Calculated properties

| compound | case | method | remark | result |
|---|---|---|---|---|
| amorphous In-Ga-Zn oxide (In:Ga:Zn = 2:1:1) | O atom (neighbours Ga at 1.82 Å (which has 4 O), In at 2.07 Å (5 O), In at 2.17 Å (5 O)), defect-free, quenched sample 5, 1 eV broadening, energy scale calibrated to ZnO's measured peak | r2SCAN with a full core hole | such values missed their lab check; a learned potential made the glass | oxygen K-edge XAS onset (0.25 Mb cross-section threshold) 532.10 eV; centroid energy of the O K-edge absorption spectrum between 528 and 548 eV 538.56 eV; O K-edge NEXAFS peak position (1st of 2) 536.2 eV; O K-edge absorption peak energy (2nd of 2 peaks) 546.8 eV |
| a-In–Ga–Zn–O with cation ratio In:Ga:Zn = 10:1:1 | O atom (neighbours Zn at 1.86 Å (which has 4 O), In at 2.08 Å (6 O), In at 2.14 Å (4 O); 2.7 Å from the defect) at an O vacancy (charge 0; the missing O was bonded to 2 In, 1 Ga and 1 Zn; nearest metals In at 1.4 Å, Ga at 1.7 Å, In at 2.5 Å, Zn at 2.6 Å and In at 3.5 Å) | r2SCAN ΔSCF | not checked against measurements; a learned potential made the glass | O 1s core-level shift (CLS) from the mean O binding energy in the pristine film -0.45 eV |